{"formula": "thermal ALD of NiSi on Ni/Si-terminated NiSi(010) (axes b < a < c) from Ni(iPr-amd)2, then SiHCl3, then H2", "case": "doses: 10 Pa for 2 s then 100 Pa for 10 s then 100 Pa for 10 s, with 5 s purges, iPr-amd: N,N'-diisopropylacetamidinate", "xc": "a mean-field microkinetic model on r2SCAN+rVV10//rev-vdW-DF2 (worse than guessing on published processes)", "remark": "this model missed its lab check; growth from the precursor alone may be false; the precursor already loosens a ligand as it lands; the model has no sink for the precursor's carbon, so any that stays limits growth; some by-products' volatility is assumed; saturation is unsure, as dense layers rebuild the surface; no growth of NiSi, with solid Si3N4 favoured; that may be false, as this functional puts deposition too far uphill", "net Ni atom uptake per ALD cycle at 100 °C [atoms/nm²]": -0.0071, "net Si atom uptake per ALD cycle at 100 °C [atoms/nm²]": -0.0074, "net Ni atom uptake per ALD cycle at 200 °C [atoms/nm²]": 0.014, "net Si atom uptake per ALD cycle at 200 °C [atoms/nm²]": 0.0066}
{"formula": "thermal ALD of Ni on Ni(111) from Ni(iPr-dad)2, then NH3", "case": "doses: 10 Pa for 2 s then 100 Pa for 10 s, with 5 s purges, iPr-dad: 1,4-diisopropyl-1,4-diazabutadiene", "xc": "a mean-field microkinetic model on optB88-vdW//rev-vdW-DF2 (worse than guessing on published processes)", "remark": "this model missed its lab check; the model has no sink for the precursor's carbon, so any that stays limits growth; saturation is unsure, as dense layers rebuild the surface; self-limited growth", "net Ni atom uptake per ALD cycle at 400 °C [atoms/nm²]": 1.2}